optB88-vdW run on AgCuIn4 (Cmme), (110) surface, 9.4 Å film (remark: doubtful: it includes the strain energy of another functional's geometry) finished: surface energy σ = 0.57 J/m2
PET-OMAD-S (machine-learned potential) run on CdGaInSe4 (I-4) finished: C44 = 24.27 GPa, highest Γ-point phonon frequency of the simulation cell = 244.3 cm⁻¹, mixing energy relative to CdIn2Se4 and CdGa2Se4 in the I-4 structure = -2.424 meV/atom
PBE run on CoGeNiSi(010) surface (Pmc2_1), 17.2 Å slab (remark: doubtful: it includes the strain energy of another functional's geometry) finished: surface energy σ = 2.17 J/m2
PET-OMat-S (machine-learned potential) run on MoSi2-type FeAl2 (I4/mmm) finished: V/N = 12.8 Å3/atom
EAM (force field) run on Ti2Ag (I4/mmm), (001) surface, 11.9 Å film finished: surface energy σ = 1.65 J/m2
HSE06 run on Ge2Sc2Se5 (P-3m1), sheet, 1 layer (remark: doubtful: the k-points may have missed a band edge, or a crossing of bands) finished: theoretical electronic band gap = 1.34 eV
LDA run on MoRe2Se4 (P1), Ru substituting for Re (site 2 of 4), 1 in 8 (remark: doubtful: the moment doesn't fit the electron count, so bands are partly filled on this k-mesh) finished: total magnetic moment per cell = 0.732 μ_B, largest on-site spin moment = 0.282 μ_B
LDA run on AsCd2MgP (P3m1), neutral magnesium monovacancy (V_Mg), 30-site supercell finished: theoretical HOMO-LUMO gap = 0.000 eV